compound, symmetry, system, theory, electron affinity [eV], lab value
wurtzite ZnS, P63mc, "(11-20) surface, 5.7 Å film", HSE06, 2.88, "ZnS (zincblende, F-43m): electron affinity = 3.9 eV"